DFT results

When AgAlSeS (P3m1, trigonal) is calculated with GGA-PBEsol, the Debye temperature (elastic) is 288.2 K.

When CuMoV2 (P4/mmm, tetragonal) is calculated with GGA-PBEsol, the Debye temperature (elastic) is 448.9 K.

When PbTa2 (I4/mmm, tetragonal) is calculated with SOGGA, the Debye temperature (elastic) is 279.1 K.

When ZnPdLa2O6 (R-3, rhombohedral) is calculated with r²SCAN, the Debye temperature (elastic) is 423.6 K.

We ran GGA-PBEsol on MgY2Li (P4mm) and found that its Debye temperature (elastic) is 256.5 K.

When Nb3CN2 (Amm2, orthorhombic) is calculated with GGA-PBEsol, the Debye temperature (elastic) is 675.6 K.

We ran HSE on TlAgGeCl6 (P312, trigonal) and found that its Debye temperature (elastic) is 118.3 K.

When La3NAs2 (Immm, orthorhombic) is calculated with HSE, the Debye temperature (elastic) is 297.4 K.